Within r²SCAN-D4/SMD//B3LYP-D4, the aqueous cleavage of the Ge-Ge bond of GeH2(GeH3)-GeH3 (a cluster model of germanium) by OH⁻ (4 further explicit waters, etchant at 1 mol/L, direct path with no adduct) (remark: this method missed its lab check; the change with temperature is unreliable; ωB97M-V's barriers for Ge and SiGe are far above those from measured etch rates) is found to have a log10 of the per-bond transition state theory rate in s⁻¹ at 80 °C in 1 M etchant of -3.0.
Within r²SCAN molecular dynamics, the recoil ejection of ZrF from the surface of fluorinated monoclinic ZrO2(-111) surface with 18.0 F atoms per nm² (centre-of-mass kick of 15.45 eV on ZrF along the outward normal, anchored by 3 Zr-O and 4 Zr-F bonds, Zr 1.80 Å under the highest atom, 1.33 nm² cell, 0 K, one trajectory, fragment defined as the kicked atoms plus attached ligands, excluding any that came off) is found to have a M_frag (atomic spheres) at 10.01 fs of 0.00 μ_B, a M_frag (atomic spheres) at 21.14 fs of 0.00 μ_B, a M_frag (atomic spheres) at 33.34 fs of 0.00 μ_B, a M_frag (atomic spheres) at 46.36 fs of 0.00 μ_B, a M_frag (atomic spheres) at 60.92 fs of 0.00 μ_B and a M_frag (atomic spheres) at 78.3 fs of 0.00 μ_B.
Within DFT (r2SCAN), a free-standing 0.47 nm diameter [100] nanowire of Ru2Al3 (I4/mmm) (4 atoms per repeat, as Al2Ru2) (remark: this method missed its lab check on elements' work functions; magnetic here, unlike the bulk, perhaps spuriously) is found to have a work function Φ of 3.55 eV.
the reaction Rh(C2H4)2(acac)* → Rh(C2H4)(acac)* + C2H4* on Rh(111) precovered with 5.7 NH per nm² (1.57 nm² cell, acac: acetylacetonate) was studied in harmonic transition-state theory on RPBE//rev-vdW-DF2 (remark: the barrier may be far too high, as the path may not begin at the reactant's lowest pose; DFT didn't follow the whole path; may be too fast, as any rise to the separated fragments isn't counted; the reactant is unbound in this method, so this means little), where its log₁₀ of the forward rate constant k_f (s⁻¹) at 200 °C equals -16.3, its log₁₀ of the forward rate constant k_f (s⁻¹) at 300 °C equals -11.3 and its log₁₀ of the forward rate constant k_f (s⁻¹) at 400 °C equals -7.7.